{"compound": "(0001)-oriented Mo3InTe3 surface", "space_group": "P6_3/m", "system": "11.5 Å thick", "method": "DFT-PBE", "average nearest-neighbour interatomic distance [Å]": 2.810, "z_max − z_min of the slab's atomic positions [Å]": 9.434, "shortest nearest-neighbor distance [Å]": 2.470}
{"compound": "(101)-oriented CuAl2-type Zr2Fe surface", "system": "6.3 Å thick", "method": "DFT (r2SCAN)", "average nearest-neighbour interatomic distance [Å]": 2.500, "z_max − z_min of the slab's atomic positions [Å]": 4.652, "shortest nearest-neighbor distance [Å]": 2.454}
{"compound": "(010)-oriented ordered NbAs0.5P0.5 surface", "space_group": "Imm2", "system": "3.4 Å thick", "method": "DFT-PBEsol", "average nearest-neighbour interatomic distance [Å]": 2.430, "z_max − z_min of the slab's atomic positions [Å]": 4.785, "shortest nearest-neighbor distance [Å]": 2.393}
{"compound": "(010)-oriented ordered W0.5Mo0.5 surface", "space_group": "Cmmm", "system": "6.7 Å thick", "method": "DFT-PBEsol", "average nearest-neighbour interatomic distance [Å]": 2.661, "z_max − z_min of the slab's atomic positions [Å]": 4.309, "shortest nearest-neighbor distance [Å]": 2.655}
{"compound": "(010)-oriented Ta2O5 surface", "space_group": "Cmmm", "system": "6.6 Å thick", "method": "DFT-PBE", "average nearest-neighbour interatomic distance [Å]": 1.941, "z_max − z_min of the slab's atomic positions [Å]": 4.547, "shortest nearest-neighbor distance [Å]": 1.892}
{"compound": "(010)-oriented BeZn2S2Se surface", "space_group": "Imm2", "system": "11.1 Å thick", "method": "DFT (r2SCAN)", "average nearest-neighbour interatomic distance [Å]": 2.189, "z_max − z_min of the slab's atomic positions [Å]": 9.346, "shortest nearest-neighbor distance [Å]": 2.078}
{"compound": "TaS2", "space_group": "R-3m", "system": "two-dimensional (2D) nanosheet, 2L", "method": "PBE+D3(BJ)", "average nearest-neighbour interatomic distance [Å]": 2.468, "thickness t measured between outermost atomic centres [Å]": 9.046, "mean interlayer d-spacing [Å]": 5.954}
{"compound": "(010)-oriented TiNbAl6 surface", "space_group": "C2/m", "system": "5.8 Å thick", "method": "DFT-PBE", "average nearest-neighbour interatomic distance [Å]": 2.700, "z_max − z_min of the slab's atomic positions [Å]": 3.924, "shortest nearest-neighbor distance [Å]": 2.673}